Simulation summary

ωB97M-V//ωB97X-D3(BJ) predicts that CrF⁻ formation by electron attachment to gas-phase CrOF with loss of a neutral oxygen atom (remark: not checked against measurements; unsure, as CCSD(T) disagrees) has a thermochemical threshold E_th(0 K) of 3.92 eV. ωB97M-V//ωB97X-D3(BJ) predicts that the gas-phase ion-pair formation e⁻ + Ta(NtBu)Br2 → Ta(NtBu)Br⁺ + Br⁻ + e⁻ (remark: not checked against measurements) has a thermochemical threshold E_th(0 K) of 8.25 eV. CCSD(T)//ωB97X-D3(BJ) predicts that the gas-phase ion-pair formation e⁻ + SbEtCl2 → SbEtCl⁺ + Cl⁻ + e⁻ (remark: not checked against measurements) has a thermochemical threshold E_th(0 K) of 7.76 eV. PBE0-D3(BJ)//ωB97X-D3(BJ) predicts that the dissociative (e,2e) reaction of gas-phase CHFBr leading to neutral CFBr and the H⁺ ion (remark: not checked against measurements) has a thermochemical threshold E_th(0 K) of 17.03 eV.